Formula; Symmetry; Case; Functional; Result
Ge4Si3C; R3m; neutral Si-on-C antisite, 32-atom cell, from the pure elements; DFT-PBEsol; formation energy -2.9 eV
monoclinic HfZr₅N₆; C2/m, #12; -; LDA (VWN); density of states within about 0.4 eV of the Fermi level 0.318 states/eV per atom